formula & space group & case & theory & remark & γ$_{surf}$ [J m⁻²] & experimental value \\
\hline
w-BN & P63mc & (11-20) surface, 12.8 Å film & PET-OMAD-S (machine-learned potential) & - & 2.49 & - \\
trigonal Te & P3121 & (0001) surface, 9.9 Å film & SCAN & doubtful: it includes the strain energy of another functional's geometry & 0.46 & - \\
chalcopyrite AgInS$_{2}$ & - & (1 1 0) slab, 8.4-Å-thick slab & PET-OMAD-S (machine-learned potential) & - & 0.39 & - \\
SnBi & Cmce & (001) surface, 13.0 Å film & MACE-MPA-0 (machine-learned potential) & - & 0.25 & - \\
monoclinic LaTaO4 & P21/c & (001) surface, 7.6 Å film & PBE & doubtful: it includes the strain energy of another functional's geometry & 0.80 & - \\
Ni2SiGe & Pmc21 & (110) surface, 8.7 Å film & r2SCAN+rVV10 & doubtful: it includes the strain energy of another functional's geometry & 1.73 & - \\
wurtzite CdS & - & (11-20) slab, 12.6-Å-thick slab & PET-OMat-S (machine-learned potential) & - & 0.31 & - \\
Co & Fd-3m & (1 1 1) slab, 9.4-Å-thick slab & r2SCAN+rVV10 & doubtful: it includes the strain energy of another functional's geometry & 3.01 & Co (phase not stated): mean surface energy = 2.282 J/m² (high temperature, printed temperature unit doubtful) \\
Mg$_{6}$SiGe$_{2}$ & Immm & (0 0 1) slab, 13.5-Å-thick slab & PBEsol & - & 0.86 & - \\
rock-salt ZnO & Fm-3m & (0 0 1) slab, 8.5-Å-thick slab & PET-OMat-S (machine-learned potential) & - & 0.57 & - \\
Pt2Mo-type VNi2 & Immm & (001) surface, 3.8 Å film & PET-OMat-S (machine-learned potential) & - & 2.63 & - \\
Co$_{2}$HfSi$_{2}$ & I4/mmm & (1 0 0) slab, 7.5-Å-thick slab & MACE-MPA-0 (machine-learned potential) & - & 2.41 & - \\
In$_{4}$AlP$_{2}$As$_{3}$ & I-4m2 & (1 0 0) slab, 4.2-Å-thick slab & r2SCAN+D3(BJ) & doubtful: it includes the strain energy of another functional's geometry & 0.67 & - \\
Hg3Zn2Se2Te3 & R3m & (11-20) surface, 4.5 Å film & PBE & - & 0.08 & - \\
chalcopyrite AgGaS2 & I-42d & (110) surface, 8.0 Å film & PET-OMAD-S+D3(BJ) (machine-learned potential) & - & 0.68 & - \\
TiTaC$_{2}$ & R-3m & (11-20) slab, 4.6-Å-thick slab & PET-OMAD-S (machine-learned potential) & - & 3.99 & - \\